When B-site vanadium in cubic BN (charge -1, spin 3/2, about C3v symmetry, nucleus: B with 4 N at 1.50 to 1.59 Å, 2.57 Å from the atom with the most spin, mean of 3 alike) is calculated with HSE06 hybrid DFT (remark: the sign means little, as η is near 1), the quadrupole coupling eQVzz/h of ¹¹B is 0.49 MHz and the field-gradient asymmetry η is 0.92.